Simulation summary

the reaction Ta((CH3)3CN)(N(CH3)2)3(g) + 4 SiH3Cl(g) → TaSi2(s) + CH3C(CH2)CH3(g) + 2 CH3NCH2(g) + 2 SiCl2(g) + 2 HCN(g) + 19/2 H2(g) by CCSD(T) with measured sublimation enthalpies and rev-vdW-DF2's formation energy of the solid => ΔrH(298 K) 7.90 eV